Simulation summary

## Zr2La2O5S2 [I4/mmm]
r2SCAN meta-GGA results
electron mass (in the ab plane): 0.47 m_e